{"formula": "Hf3CN2", "sg": "P6322, hexagonal", "case": "Se_N (site 1 of 2), doped with 25% selenium", "xc": "optB88-vdW", "density of states within about 0.4 eV of the Fermi level [states/eV per atom]": 0.234}
{"formula": "Ti3CrN4", "sg": "P4/mmm", "xc": "vdW-DF2", "density of states within about 0.4 eV of the Fermi level [states/eV per atom]": 0.427, "spin polarisation near the Fermi level [%]": 2.62, "largest spin moment on one atom [μB]": 2.462}
{"formula": "Ir2Al9", "sg": "P21/c, monoclinic", "xc": "RPBE", "density of states within about 0.4 eV of the Fermi level [states/eV per atom]": 0.225}
{"formula": "cubic TiC", "case": "neutral C_i, calculated in a cell of 32 atoms", "xc": "PBEsol", "density of states within about 0.4 eV of the Fermi level [states/eV per atom]": 0.185}
{"formula": "TaWMoS6", "case": "Se_S (next to 1 Ta and 2 W) in a sheet, 1 out of 30", "xc": "PBEsol", "density of states within about 0.4 eV of the Fermi level [states/eV per atom]": 0.311}
{"formula": "Ti2WMoSi4", "sg": "Pmm2", "case": "Ge substituting for Si (next to 1 Mo, 6 Si, 4 Ti and 1 W), under +1.5% of biaxial strain in the (001) plane (on the ordered crystal's own axes), 6.25% Ge", "xc": "PBE", "density of states within about 0.4 eV of the Fermi level [states/eV per atom]": 0.447}
{"formula": "Si5C", "sg": "I-4m2, tetragonal", "case": "B_C, 1 out of 5", "xc": "PBEsol", "remark": "doubtful", "density of states within about 0.4 eV of the Fermi level [states/eV per atom]": 0.148}
{"formula": "TiTa2NbAl12", "sg": "Pmmm, orthorhombic", "xc": "vdW-DF2", "density of states within about 0.4 eV of the Fermi level [states/eV per atom]": 0.254}